DFT results

At the rev-vdW-DF2 level, Al(N(CH3)2)(acac) adsorbed on Al-terminated Ni2Al3(10-11) (acac: acetylacetonate) shows a shortest adsorbate-to-substrate Al–Ni bond distance of 2.48 Å, a shortest bond from adsorbate Al to surface Al of 2.61 Å, a shortest adsorbate-to-substrate C–Al bond distance of 2.16 Å, a shortest adsorbate-to-substrate O–Al bond distance of 1.91 Å, a shortest adsorbate-to-substrate N–Al bond distance of 2.11 Å and a largest C-C bond length inside the adsorbate of 1.52 Å.